* W(100) slab: r2SCAN+rVV10 (remark: the program warned about an electronic state; the slab's magnetism may be an artefact) d-band centre of top-layer W relative to the Fermi level 0.11 eV